DFT results

Formula	Symmetry	Case	Method	Remark	Result
ordered Hf0.5Zr0.5O2	Pc, monoclinic	vacant hafnium site, total spin moment of 1 μB in the -1 charge state and 0 μB in the -2 charge state	DFT (r2SCAN)	such energies were too low in their lab check	vertical emission energy if radiative (electron capture at charge -1) 1.92 eV; vertical photoionization energy (electron release from charge -2) 4.35 eV
rutile titanium dioxide	P42/mnm, tetragonal	substitutional copper on the titanium site, total spin moment of 2 μB in the -1 charge state and 1 μB in the -2 charge state	DD-r2SCAN	depends on the cell's size; the host also self-traps holes; such values missed their lab check	vertical emission energy if radiative (hole capture at charge -2) 0.33 eV; vertical photoionization energy (hole release from charge -1) 1.95 eV
cubic Sc2O3	Ia-3	N on O's site, net spin 1 μB at charge 0 and 0 μB at charge -1	hybrid DFT (HSE06)	such energies were too low in their lab check	vertical emission energy if radiative (electron capture at charge 0) 2.32 eV; vertical photoionization energy (electron release from charge -1) 4.64 eV; vertical emission energy if radiative (hole capture at charge -1) 1.07 eV; vertical photoionization energy (hole release from charge 0) 3.39 eV
wurtzite aluminum nitride	P63mc, hexagonal	substitutional rhenium on the aluminum site, total magnetic moment 4 μB for q = 0 and 5 μB for q = -1, metastable configuration at q = 0	DD-r2SCAN	such values missed their lab check	vertical emission energy if radiative (electron capture at charge 0) 1.25 eV; vertical photoionization energy (electron release from charge -1) 3.17 eV; vertical emission energy if radiative (hole capture at charge -1) 3.48 eV; vertical photoionization energy (hole release from charge 0) 5.40 eV
beta-gallium oxide	-	substitutional osmium on the gallium site, on Ga bonded to 6 O at 2.00 Å on average, magnetization 3 μB per cell at charge +2 and 2 μB per cell at charge +1	hybrid DFT (HSE06)	such energies were too low in their lab check	vertical emission energy if radiative (electron capture at charge +2) 1.45 eV; vertical photoionization energy (electron release from charge +1) 3.19 eV
diamond (carbon)	-	substitutional platinum impurity, total spin moment of 0 μB in the +2 charge state and 1 μB in the +1 charge state	DFT (r2SCAN)	such energies were too low in their lab check	vertical emission energy if radiative (electron capture at charge +2) 3.29 eV; vertical photoionization energy (electron release from charge +1) 3.78 eV; vertical emission energy if radiative (hole capture at charge +1) 0.58 eV; vertical photoionization energy (hole release from charge +2) 1.06 eV
2H-tungsten diselenide	-	substitutional chlorine on the selenium site, total spin moment of 0 μB in the +1 charge state and 1 μB in the 0 charge state	HISS	such values missed their lab check	vertical emission energy if radiative (electron capture at charge +1) 0.19 eV; vertical photoionization energy (electron release from charge 0) 0.85 eV; vertical emission energy if radiative (hole capture at charge 0) 0.69 eV; vertical photoionization energy (hole release from charge +1) 1.35 eV
alpha-quartz GeO2	P3121	Al on Ge's site, net spin 1 μB at charge 0 and 0 μB at charge -1	HISS	such values missed their lab check	vertical emission energy if radiative (electron capture at charge 0) 3.15 eV; vertical photoionization energy (electron release from charge -1) 6.05 eV; vertical emission energy if radiative (hole capture at charge -1) 0.86 eV; vertical photoionization energy (hole release from charge 0) 3.76 eV
alpha-alumina	-	molybdenum interstitial defect, total spin moment of 3 μB in the +3 charge state and 2 μB in the +2 charge state	HISS	the same atoms are lower as another defect; such values missed their lab check	vertical emission energy if radiative (electron capture at charge +3) 4.39 eV; vertical photoionization energy (electron release from charge +2) 7.30 eV; vertical emission energy if radiative (hole capture at charge +2) 2.15 eV; vertical photoionization energy (hole release from charge +3) 5.05 eV
IGZO (InGaZnO4)	P2/m, monoclinic	vacant gallium site complexed with substitutional hafnium on the indium site, ordered cation sublattice, on the In site of 6 O neighbours (2.19 Å mean bond length), net spin 0 μB at +2, 1 μB at +1, in metastable states at +2 and +1	HISS	the same atoms are lower as another defect; the spin is unsure; may be a broken-symmetry spin state; an unsure charge correction; such values missed their lab check	vertical emission energy if radiative (electron capture at charge +2) 1.28 eV; vertical photoionization energy (electron release from charge +1) 3.94 eV; vertical emission energy if radiative (hole capture at charge +1) 0.10 eV; vertical photoionization energy (hole release from charge +2) 2.77 eV
cubic Y2O3	Ia-3	Ni on Y's site, on the Y site with 6 O neighbours at a mean 2.28 Å, net spin 0 μB at charge +1 and 1 μB at charge 0	DFT (r2SCAN)	a lower electronic state was found; such energies were too low in their lab check	vertical emission energy if radiative (electron capture at charge +1) 2.52 eV
α-quartz silica	-	vacant oxygen site complexed with substitutional magnesium on the silicon site, total magnetic moment 0 μB for q = 0 and 1 μB for q = -1, metastable configuration at q = 0	DD-r2SCAN	it has rearranged away from the named sites; such values missed their lab check	vertical emission energy if radiative (electron capture at charge 0) 1.61 eV; vertical photoionization energy (electron release from charge -1) 7.34 eV; vertical emission energy if radiative (hole capture at charge -1) 3.24 eV; vertical photoionization energy (hole release from charge 0) 8.97 eV
zinc-blende gallium phosphide	F-43m, cubic	phosphorus antisite on the gallium site, total spin moment of 1 μB in the +1 charge state and 0 μB in the 0 charge state	HISS	such values missed their lab check	vertical emission energy if radiative (electron capture at charge +1) 0.68 eV; vertical photoionization energy (electron release from charge 0) 2.54 eV; vertical photoionization energy (hole release from charge +1) 1.86 eV
zinc-blende CdTe	F-43m	Os on Cd's site, net spin 0 μB at charge +2 and 1 μB at charge +1	DFT (r2SCAN)	such energies were too low in their lab check	vertical emission energy if radiative (electron capture at charge +2) 0.62 eV; vertical photoionization energy (electron release from charge +1) 1.06 eV; vertical emission energy if radiative (hole capture at charge +1) 0.11 eV; vertical photoionization energy (hole release from charge +2) 0.56 eV
4H-silicon carbide	-	ruthenium interstitial defect, total spin moment of 0 μB in the 0 charge state and 1 μB in the -1 charge state	hybrid DFT (HSE06)	one charge is never the lowest (negative U); such energies were too low in their lab check	vertical emission energy if radiative (electron capture at charge 0) 0.18 eV; vertical photoionization energy (electron release from charge -1) 1.52 eV; vertical emission energy if radiative (hole capture at charge -1) 1.62 eV; vertical photoionization energy (hole release from charge 0) 2.96 eV
hafnon (hafnium silicate)	-	substitutional nitrogen on the oxygen site, total magnetic moment 1 μB for q = +2 and 0 μB for q = +1, metastable configuration at q = +1	DD-r2SCAN	one charge is never the lowest (negative U); the same atoms are lower as another defect; such values missed their lab check	vertical emission energy if radiative (electron capture at charge +2) 4.93 eV; vertical photoionization energy (electron release from charge +1) 7.67 eV; vertical emission energy if radiative (hole capture at charge +1) 0.92 eV; vertical photoionization energy (hole release from charge +2) 3.65 eV
hafnium oxide (HfO2)	Pca21, orthorhombic	substitutional carbon on the oxygen site, on O bonded to 4 Hf at 2.18 Å on average, magnetization 1 μB per cell at charge +3 and 0 μB per cell at charge +2	DD-r2SCAN	it has rearranged away from the named sites; such values missed their lab check	vertical emission energy if radiative (electron capture at charge +3) 2.28 eV; vertical photoionization energy (electron release from charge +2) 4.74 eV; vertical emission energy if radiative (hole capture at charge +2) 2.14 eV; vertical photoionization energy (hole release from charge +3) 4.60 eV
zinc-blende GaAs	F-43m	Cu on Ga's site, net spin 2 μB at charge 0 and 1 μB at charge -1	HISS	such values missed their lab check	vertical emission energy if radiative (electron capture at charge 0) 1.38 eV; vertical photoionization energy (electron release from charge -1) 1.57 eV; vertical emission energy if radiative (hole capture at charge -1) 0.14 eV; vertical photoionization energy (hole release from charge 0) 0.34 eV
hexagonal La2O3	P-3m1	Sc on La's site, net spin 1 μB at charge +1 and 0 μB at charge 0	hybrid DFT (HSE06)	such energies were too low in their lab check	vertical emission energy if radiative (electron capture at charge +1) 3.56 eV
diamond cubic silicon	Fd-3m, cubic	nitrogen interstitial defect complexed with a substitutional germanium impurity, total magnetic moment 1 μB for q = 0 and 0 μB for q = -1, metastable configuration at q = 0	HISS	such values missed their lab check	vertical emission energy if radiative (electron capture at charge 0) 0.70 eV; vertical photoionization energy (electron release from charge -1) 1.06 eV; vertical emission energy if radiative (hole capture at charge -1) 0.36 eV; vertical photoionization energy (hole release from charge 0) 0.72 eV
cubic boron arsenide	-	substitutional titanium on the boron site, total magnetic moment 0 μB for q = +1 and 1 μB for q = 0, metastable configuration at q = +1	DFT (r2SCAN)	such energies were too low in their lab check	vertical emission energy if radiative (electron capture at charge +1) 1.12 eV; vertical photoionization energy (electron release from charge 0) 1.19 eV; vertical emission energy if radiative (hole capture at charge 0) 0.19 eV; vertical photoionization energy (hole release from charge +1) 0.26 eV
β-silicon nitride	-	vacant nitrogen site complexed with substitutional carbon on the nitrogen site, 3-fold Si-coordinated N site (mean distance 1.73 Å) and 3-fold Si-coordinated N site (mean distance 1.74 Å), total magnetic moment 1 μB for q = +1 and 0 μB for q = 0, metastable configuration for q = +1	HISS	one charge is never the lowest (negative U); such values missed their lab check	vertical emission energy if radiative (electron capture at charge +1) 3.78 eV; vertical photoionization energy (electron release from charge 0) 6.23 eV; vertical emission energy if radiative (hole capture at charge 0) 0.39 eV; vertical photoionization energy (hole release from charge +1) 2.84 eV
bixbyite indium oxide	Ia-3, cubic	substitutional manganese on the indium site, 6-fold O-coordinated In site, mean distance 2.18 Å, total magnetic moment 3 μB for q = +1 and 4 μB for q = 0, metastable configuration for q = 0	hybrid DFT (HSE06)	the host also self-traps holes; such energies were too low in their lab check	vertical emission energy if radiative (hole capture at charge 0) 0.69 eV
diamond-cubic Ge	Fd-3m	N on Ge's site next to Sn on Ge's site, net spin 0 μB at charge +1 and 1 μB at charge 0	hybrid DFT (HSE06)	such energies were too low in their lab check	vertical emission energy if radiative (electron capture at charge +1) 0.41 eV; vertical photoionization energy (electron release from charge 0) 0.47 eV; vertical emission energy if radiative (hole capture at charge 0) 0.32 eV; vertical photoionization energy (hole release from charge +1) 0.38 eV
monoclinic zirconia	P21/c, monoclinic	substitutional titanium on the zirconium site, total spin moment of 1 μB in the -1 charge state and 2 μB in the -2 charge state	hybrid DFT (HSE06)	the host also self-traps holes; such energies were too low in their lab check	vertical emission energy if radiative (hole capture at charge -2) 4.27 eV
cassiterite (tin dioxide)	-	vacant tin site, total magnetic moment 1 μB for q = -1 and 2 μB for q = -2, metastable configuration at q = -1	DFT (r2SCAN)	may be a broken-symmetry spin state; one charge is never the lowest (negative U); such energies were too low in their lab check	vertical emission energy if radiative (electron capture at charge -1) 0.44 eV; vertical photoionization energy (electron release from charge -2) 1.36 eV; vertical emission energy if radiative (hole capture at charge -2) 0.42 eV; vertical photoionization energy (hole release from charge -1) 1.34 eV
tetragonal SrTiO3	I4/mcm	Tc on Ti's site, net spin 1 μB at charge +2 and 2 μB at charge +1	DD-r2SCAN	depends on the cell's size; may include a distortion of the host itself; such values missed their lab check	vertical emission energy if radiative (electron capture at charge +2) 1.28 eV; vertical photoionization energy (electron release from charge +1) 3.11 eV; vertical emission energy if radiative (hole capture at charge +1) 0.64 eV; vertical photoionization energy (hole release from charge +2) 2.48 eV
sinoite (disilicon dinitride oxide)	-	substitutional phosphorus on the silicon site, total magnetic moment 1 μB for q = -2 and 0 μB for q = -3, metastable configuration at q = -2	DD-r2SCAN	it has rearranged away from the named sites; one charge is never the lowest (negative U); such values missed their lab check	vertical emission energy if radiative (electron capture at charge -2) 0.31 eV; vertical photoionization energy (electron release from charge -3) 2.39 eV; vertical emission energy if radiative (hole capture at charge -3) 5.65 eV; vertical photoionization energy (hole release from charge -2) 7.74 eV